Simulation summary

1. monoclinic ZrTiS$_4$ (space group P2/m): r2SCAN meta-GGA density 3.35 g/cm³, energy above competing phases 23 meV/atom, cohesive energy 5.32 eV/atom
2. triclinic Na$_5$(CN$_2$)$_2$(N$_3$) (space group P$\bar{1}$): HSE06 hybrid DFT calculated band gap 4.31 eV